Calculated properties

- orthorhombic RbNa8Ga3P6 (Pnma): r2SCAN electron density of states mass 2.2 m_e, effective density of conduction states at 300 K 8.5e+19 per cm³, distance to the next conduction band 0.00 eV, hole mass 1.1 m_e, hole density of states mass 1.6 m_e, effective density of valence states at 300 K 5e+19 per cm³